Calculated properties

slab model of the tetragonal ZrO2 (112) surface (P42/nmc, free-standing, 5 cation layers), orientation given in the axes of a 3.6 × 3.6 × 5.2 Å cell, both faces clean, constrained to its original symmetry
functional: r2SCAN on r2SCAN+rVV10 geometries
remark: not checked against measurements
ΔE_bulk of the parent phase relative to the m-phase (P21/c): 79.8 meV per cation

free-standing slab model of the (100) surface of polar orthorhombic Pmn2_1 HfO2 containing 3 cation layers, indices based on a 3.4 × 5.1 × 3.8 Å unit cell, bare surfaces
functional: PBEsol on r2SCAN+rVV10 geometries
remark: not checked against measurements
ΔE_bulk of the parent phase relative to the m-phase (P21/c): 115.1 meV per cation

a free-standing (101) film of 4 cation layers cut from polar orthorhombic (Pca21) Hf0.5Zr0.5O2, polar axis c, Hf and Zr in alternate planes, 1×2 cell, with 1 × (O²⁻ added on the positive face and O²⁻ taken off on the negative face) per 74 Å² cell
functional: LDA on r2SCAN+rVV10 geometries
remark: not checked against measurements
ΔE_bulk of the parent phase relative to the m-phase (P21/c): 43.3 meV per cation